Zr4Ir3 in R-3m | DFT-r2SCAN | nearest neighbours (Zr–Ir) 2.77 Å
orthorhombic palladium gold antimonide Pd6Au5Sb in #71 | DFT-r2SCAN | nearest neighbours (Pd–Sb) 2.66 Å | nearest neighbours (Pd–Au) 2.74 Å
tetragonal intermetallic LaZnIn3 in #119 | DFT-r2SCAN | nearest neighbours (In–In) 2.73 Å | nearest neighbours (Zn–In) 2.81 Å | nearest neighbours (La–In) 3.57 Å
Fe2Co in I4/mmm | DFT-r2SCAN | nearest neighbours (Fe–Co) 2.45 Å
orthorhombic platinum zinc germanide Pt5Zn2Ge in #55 | DFT-r2SCAN | nearest neighbours (Pt–Ge) 2.53 Å | nearest neighbours (Pt–Zn) 2.63 Å
tetragonal intermetallic La3ScMg4 in #123 | DFT-r2SCAN | nearest neighbours (Sc–Mg) 3.17 Å | nearest neighbours (La–Mg) 3.42 Å
Ca2Te2O7 in Cm | DFT-r2SCAN | nearest neighbours (Te–O) 1.84 Å | nearest neighbours (Ca–O) 2.29 Å
tetragonal barium palladium oxide Ba2PdO4 in #139 | DFT-r2SCAN | nearest neighbours (Pd–O) 2.03 Å | nearest neighbours (Ba–O) 2.67 Å